Bi1 O2 Pr2 (space group I4/mmm) | DFT-r2SCAN | density 7.52 g/cm³ | energy above competing phases -88 meV/atom | states at Fermi level 0.14 per eV per atom
LaZn(110) on NiB(111) | r2SCAN+rVV10 | work of separation 2.98 J/m² | shortest distance across 2.16 Å | contact potential -2.29 eV